{"compound": "Mo2S2SeTe", "system": "sheet", "method": "DFT (LDA)", "remark": "doubtful", "ionization potential [eV]": 5.00}
{"compound": "ordered BiPSe₀.₅TeS₁.₅", "system": "freestanding sheet", "method": "DFT-PBE", "remark": "doubtful", "ionization potential [eV]": 5.32}